DFT results

r2SCAN gives Cs3NaS4 (Immm) a CBM effective mass of 0.55 m0.